Computed values

Sr₂Ni(SeO₃)₂Cl₂ (No. 14) by HSE06 -> calculated minimum direct energy gap 5.00 eV
Li₂NbS₃ (No. 2) by HSE06 -> calculated minimum direct energy gap 1.19 eV, calculated Eg^SOC 1.07 eV
TlBa₂InO₅ (No. 46) by HSE06 -> calculated minimum direct energy gap 1.42 eV, calculated Eg^SOC 1.44 eV, calculated minimum direct band gap with spin-orbit coupling 1.44 eV
C₁₃H₇F₆N₅ (No. 15) by HSE06 -> calculated minimum direct energy gap 4.12 eV, calculated Eg^SOC 4.12 eV
YTaO2(TeO3)2 (Cmce) by HSE06 -> calculated minimum direct energy gap 4.33 eV, calculated Eg^SOC 4.21 eV, calculated minimum direct band gap with spin-orbit coupling 4.29 eV
SrCaTiO4 (I4mm) by HSE06 -> calculated minimum direct energy gap 3.72 eV, calculated Eg^SOC 3.48 eV
YMnInTe₃ (No. 62) by r2SCAN+rVV10 -> calculated minimum direct energy gap 1.18 eV, calculated Eg^SOC 1.03 eV
C₁₃H₁₁N₇O₃ (No. 13) by HSE06 -> calculated minimum direct energy gap 3.22 eV, calculated Eg^SOC 3.20 eV
FrLuF₄ (No. 15) by HSE06 -> calculated minimum direct energy gap 7.63 eV, calculated Eg^SOC 7.33 eV, calculated minimum direct band gap with spin-orbit coupling 7.39 eV
Sr₂UTiS₆ (No. 12) by HSE06 -> calculated minimum direct energy gap 1.17 eV
MgMn₄Si₈O₂₂ (No. 2) by r2SCAN+U -> calculated minimum direct energy gap 0.51 eV
PbPuF₆ (No. 166) by HSE06 -> calculated minimum direct energy gap 3.84 eV
lithium hexafluorostannate (No. 162) by HSE06 -> calculated minimum direct energy gap 7.85 eV, calculated Eg^SOC 7.84 eV, calculated minimum direct band gap with spin-orbit coupling 7.85 eV
SrMnF₅ (No. 15) by HSE06 -> calculated minimum direct energy gap 4.10 eV
Sr₆N₃H₂Br (No. 164) by HSE06 -> calculated minimum direct energy gap 2.82 eV, calculated Eg^SOC 2.81 eV
CsFe2Se3 (Cmcm) by HSE06 -> calculated minimum direct energy gap 2.25 eV